First-principles data

| Crystal | Symmetry | Case | Method | Remark | Result |
|---|---|---|---|---|---|
| PbCdSeTe | #1 | neutral lead-on-selenium antisite defect (next to 1 Cd and 2 Pb), 36-atom cell, from the pure elements | rVV10 | doubtful | defect formation energy 1.58 eV |
| dittmarite-type KH2NiPO5 | - | (100) face, 8.3 Å film | r2SCAN meta-GGA | - | net moment 0.20 μB/atom |